## FeGeIrMo (F-43m)
rSCAN results
remark: not the ground state
magnetization M: 0.8 μ_B/atom

## SnVF5 (Immm), spins ferromagnetic
r2SCAN results
magnetization M: 0.3 μ_B/atom